Simulation summary

r2SCAN+rVV10 predicts that a gain peak (mostly the O-H stretch of OH bonded to Si) in the infrared difference spectrum (after less before, reacting groups only, field normal to the surface, 20 cm-1 line width) of the step O-H* + O-HfBr3* → (O)2HfBr2* + HBr (earlier: HfBr4 binds at O-H and loses Br as HBr) on amorphous SiO2 with 4.1 OH per nm² (1.5 nm² cell) (remark: not checked against measurements; one small patch, and a learned potential made the glass; the product may have lower forms) has an infrared intensity gained (per cell, as that of one line of the same height) of 24 km/mol.